First-principles data

- TiTaAl6 in C2/m, no. 12: HISS calculated E_gap 0.00 eV